Simulation summary

Formula, Case, Method, Remark, Decadic logarithm of the uptake rate ratio r(Ru(0001))/r(AlN) at 150 °C, Decadic logarithm of the uptake rate ratio r(Ru(0001))/r(AlN) at 250 °C, Decadic logarithm of the uptake rate ratio r(Ru(0001))/r(AlN) at 350 °C
"bare Ru(0001) versus AlN(0001), with NH2 on three in four of the top Al atoms and NH3 on the rest", "initial uptake of bis(2,4-dimethylpentadienyl)ruthenium with no inhibitor, precursor at 10 Pa", transition-state theory on rev-vdW-DF2//r²SCAN+rVV10 (no better than guessing on published processes), "this method missed its lab check on sticking probabilities; first steps on ideal surfaces, not a film's selectivity; this approach missed its lab check on selectivity; uptake on AlN is rough; uptake on Ru(0001) may be too high", 29.5, 24.8, 21.5